Simulation summary

SnGeSi4 [I-4m2, tetragonal], [110], [001] shear strain component = +1.2% by GAM -> total energy per atom referenced to zero strain 0.686 meV per atom, shear stress σs 0.796 GPa
VCoSi [F-43m], +1.6% biaxial strain in the (001) plane by MS2 -> total energy per atom referenced to zero strain 7.380 meV per atom, avg. in-plane stress (+ = tension) 5.630 GPa
Cd2SSe [P-4m2], +3% biaxial strain in the (110) plane by Stillinger-Weber (force field) -> total energy per atom referenced to zero strain 14.60 meV per atom, avg. in-plane stress (+ = tension) 2.866 GPa
4H-ZnS, [1-100], [11-20] shear strain component = +6.75% by GGA-PBEsol -> total energy per atom referenced to zero strain 9.199 meV per atom, shear stress σs 2.270 GPa
Zr3SSe5 [P3m1, trigonal], under biaxial strain of +2% in the (0001) plane by LDA -> total energy per atom referenced to zero strain 7.222 meV per atom, avg. in-plane stress (+ = tension) 2.600 GPa
InN, under biaxial strain of -1.5% in the (10-10) plane by GGA-PBEsol -> total energy per atom referenced to zero strain 4.808 meV per atom, avg. in-plane stress (+ = tension) -3.300 GPa
Cu2ZnSiS4 [Pc], +1.2% biaxial strain in the (100) plane by r²SCAN -> total energy per atom referenced to zero strain 2.188 meV per atom, avg. in-plane stress (+ = tension) 1.613 GPa
ordered Hf1.5Zr0.5Sn [P-4m2, tetragonal], under biaxial strain of -1.5% in the (001) plane by PET-OMat-S (machine-learned potential) -> total energy per atom referenced to zero strain 2.316 meV per atom, avg. in-plane stress (+ = tension) -1.131 GPa
ZrHfN2O [I4mm, tetragonal], +0.5% [110] uniaxial strain by BEEF-vdW -> total energy per atom referenced to zero strain 0.267 meV per atom, uniaxial tensile stress (negative in compression) 1.117 GPa
SnAuLa [P63mc, hexagonal], (0001) plane strained biaxially by +2%, remaining dimensions unchanged by vdW-DF -> total energy per atom referenced to zero strain 11.26 meV per atom, avg. in-plane stress (+ = tension) 2.890 GPa
alpha-quartz GeO2 [P3121], +3% biaxial strain in the (0001) plane, other dimensions held by r²SCAN -> total energy per atom referenced to zero strain 6.258 meV per atom, avg. in-plane stress (+ = tension) 2.327 GPa
ZrO2 [P42/nmc, tetragonal], [100], [001] shear strain component = +3% by PET-OMAD-S+D3(BJ) (machine-learned potential) -> total energy per atom referenced to zero strain 1.578 meV per atom, shear stress σs 1.520 GPa